DFT results

When the (110) face of Si₂N₂O (disilicon dinitride oxide) in No. 36 (9.4 Å slab) is calculated with r2SCAN meta-GGA, the surface energy per unit area is 2.03 J m⁻².